diamond cubic Si (Fd-3m), Cd on Si's site, charge -1, spin 1/2, about Cs symmetry, nucleus: Si with 4 Si at 2.35 to 2.36 Å, 6.07 Å from the atom with the most spin, mean of 2 alike / r²SCAN on HSE06 geometries (remark: sensitive to the k-mesh; the isotropic part lacks core polarization) / isotropic ²⁹Si hyperfine parameter A_iso -12.2 MHz / ²⁹Si dipolar hyperfine coupling T (A∥ = a_iso + 2T) -3.49 MHz